{"compound": "Cd5PbS3Te3", "space_group": "Cm", "system": "neutral point defect V_S (site 2 of 3), 36-atom supercell, elemental reference states", "method": "HSE06", "remark": "doubtful: it includes the strain energy of another functional's geometry", "defect formation energy [eV]": 3.13}
{"compound": "Al5CoNiRu3", "space_group": "P4mm", "system": "neutral point defect V_Ru (next to 8 Al, 1 Co and 5 Ru), 40-atom supercell, elemental reference states", "method": "r²SCAN", "defect formation energy [eV]": 1.52}